Simulation summary

When Ba8RhAu2 (C2/m) is calculated with r2SCAN+rVV10, the g(E_F) is 0.74 per eV per atom.
We ran DFT (r2SCAN) on Sr6GaAl (I4/mmm, no. 139) and found that its g(E_F) is 0.38 per eV per atom.
We ran r2SCAN+U+rVV10 on Cu2AuF8 (P-1, no. 2) and found that its g(E_F) is 0.65 per eV per atom.
We ran DFT (r2SCAN) on Nd2Ir2O7 (Fd-3m, no. 227) and found that its g(E_F) is 0.20 per eV per atom.
We ran DFT (r2SCAN) on Y2MgCo9 (R3m) and found that its g(E_F) is 0.66 per eV per atom.
We ran DFT (r2SCAN) on Ti6ZnSb (Pm-3, no. 200) and found that its g(E_F) is 0.94 per eV per atom.
When BaSr2Mg2 (Cmcm, no. 63) is calculated with DFT (r2SCAN), the g(E_F) is 0.64 per eV per atom.
When La3Ge2 (P4/mbm, no. 127) is calculated with DFT (r2SCAN), the g(E_F) is 0.54 per eV per atom.
We ran DFT (r2SCAN) on SrCaAg (I4mm, no. 107) and found that its g(E_F) is 0.67 per eV per atom.
We ran DFT (r2SCAN) on Y2Co7 (R-3m) and found that its g(E_F) is 0.73 per eV per atom.
When CuMnFe4O8 (F-43m, no. 216) is calculated with r2SCAN+U, the g(E_F) is 0.073 per eV per atom.
When Ti2Pd3Al (P2/m, no. 10) is calculated with DFT (r2SCAN), the g(E_F) is 0.50 per eV per atom.
When VCr2Ga (P42/mmc) is calculated with DFT (r2SCAN), the g(E_F) is 0.43 per eV per atom.
When Ba2TaO4 (C2/m, no. 12) is calculated with r2SCAN+rVV10, the g(E_F) is 0.11 per eV per atom.
We ran DFT (r2SCAN) on MnFe2Al3 (Pmmm) and found that its g(E_F) is 0.39 per eV per atom.
When Ba6PtS (R-3, no. 148) is calculated with DFT (r2SCAN), the g(E_F) is 0.39 per eV per atom.
When Zr2MnIn (Pmma, no. 51) is calculated with DFT (r2SCAN), the g(E_F) is 0.35 per eV per atom.
When V3Co2Pt2 (Cmmm) is calculated with DFT (r2SCAN), the g(E_F) is 0.76 per eV per atom.
When Ca4C3S (P-1) is calculated with DFT (r2SCAN), the g(E_F) is 0.027 per eV per atom.
When Zr4PtGa (P4/mcc, no. 124) is calculated with DFT (r2SCAN), the g(E_F) is 0.83 per eV per atom.
When YMn3Ni2 (Amm2) is calculated with DFT (r2SCAN), the g(E_F) is 0.62 per eV per atom.
When Zr3C (R-3m, no. 166) is calculated with DFT (r2SCAN), the g(E_F) is 0.62 per eV per atom.
We ran DFT (r2SCAN) on Ce2VCdAs2O2 (P-4m2, no. 115) and found that its g(E_F) is 0.47 per eV per atom.
We ran DFT (r2SCAN) on TiFePtZn (F-43m) and found that its g(E_F) is 0.32 per eV per atom.